Simulation summary

r²SCAN run on TaCu5Sm2Ba4O14 (101) (space group P4/mbm, #127) finished: workfunction = 4.23 eV
r²SCAN run on ordered MgSe0.5S0.5 (space group P4/mmm, #123) finished: net magnetization = 0.00 Bohr magnetons per atom
r²SCAN+D4 run on MoV6Se14 (space group P6_3/m, #176) finished: formation energy = -0.82 eV per atom
the study of doping limits (r²SCAN, against HSE06's band edges) run on InAlAs2 (space group Pna21) finished: p-type doping limit relative to the valence band maximum = -0.59 eV, n-type Fermi-level pinning position below the conduction band edge = -0.45 eV